First-principles data

monoclinic MnCo₄Pd in P2/m, monoclinic, (110)-oriented surface, d_slab = 8.9 Å
functional: DFT (PBEsol)
net magnetic moment: 1.81 μB per atom

triclinic RuCoNi₃Ag₃ in P1, triclinic
functional: DFT (PBEsol)
net magnetic moment: 0.46 μB per atom